DFT results

| Crystal | Case | Method | Remark | Position of the band's lowest-lying mode in the harmonic approximation [1/cm] | Maximum harmonic wavenumber among the band's modes [1/cm] |
|---|---|---|---|---|---|
| Ru(0001) with no preadsorbed species | band of the C-H stretch of CH3 bonded to N (the lower in wavenumber of 2 such; 2 modes per cell) at the reacting site before the step NMe2* → MeN=CH2* + H* (earlier: NMe2 is adsorbed alone), 1.0 nm² cell | r2SCAN+rVV10 | such values missed their lab check in r2SCAN+rVV10 | 2775 | 2808 |
| α-cristobalite SiO2(101) with 4.9 single silanols per nm² | band of the bend of OH bonded to Si (mixed with the Si-O stretch of OH bonded to Si; motion of the slab's own bonds; the lower in wavenumber of 2 such; 2 modes per cell) at the reacting site before the step O-Hf(C5H5)(OH)2* + H2O → O-Hf(OH)3* + CpH (earlier: HfCp(NMe2)3 binds at O-H and loses NMe2 as HNMe2, then H2O replaces the grafted group's NMe2 with OH, releasing HNMe2 (twice)), 1.6 nm² cell | r2SCAN+rVV10 | such values missed their lab check in r2SCAN+rVV10 | 998 | 1013 |